formula  system  functional  remark  equilibrium charge state over the entire bandgap of amorphous InGa$_{3}$Zn$_{2}$O$_{8}$ [e]
V_O with added H near the a-HfO$_{2}$/a-InGa$_{3}$Zn$_{2}$O$_{8}$ interface  0.2 Å into the amorphous HfO2 from interface 1  r2SCAN  one site in one model; shallow levels aren't counted; the passivant doesn't stay bonded at the defect; its depth differs with its charge  3